formula & symmetry & system & method & partial atomic volume of a single added Cu atom [Å³] & change in total magnetization of the cell upon insertion of one Cu atom [Bohr magnetons] \\
\hline
monoclinic ordered In$_{0.75}$Al$_{0.25}$N & Cm, monoclinic & Cu interstitial defect (Cu$_{i}$) & r2SCAN meta-GGA & 18.3 & 0.00 \\
CsCl-type MnNi & - & Cu interstitial defect (Cu$_{i}$) & r2SCAN meta-GGA & 19.9 & -3.32 \\
Y2Ru2O7 & Fd-3m & interstitial Cu & r2SCAN meta-GGA & 9.4 & 0.09 \\